We ran DFT-PBEsol on Na2ZnO2 in I4/mmm (remark: doubtful) and found that its hole mass (harmonic mean over directions) is 1.924 m_e.
When Be₃Cd₃Se₄Te₂ in P3m1, trigonal is calculated with DFT-PBEsol, the volume is 24 Å³ per atom.
We ran evGW@r2SCAN on ZrAuGa in F-43m and found that its computed band gap is 0.9 eV.
We ran DFT (LDA) on CoPtO₂ delafossite (at 5 GPa) and found that its density of states within about 0.2 eV of the Fermi level is 0.157 states/eV per atom and its mean Fermi velocity is 6.532 10⁵ m/s.